crystal & system & functional & remark & Bader charge on Hf in the ground state [e] & QTAIM charge of Hf in the presence of the core hole, including the hole's charge [e] \\
\hline
bare m-HfO$_{2}$(001) surface & surface Hf atom (bonded to 6 O; 0.9 Å below the adsorbate-free surface's top heavy atom) beside reacted MeOH (split into CH3O (on Hf) and H (on O)), adsorbate coverage of 0.95 per nm² & r2SCAN on r2SCAN+rVV10 geometries & the surface is metastable, as it has a lower form; other products may be lower & 2.65 & 2.79 \\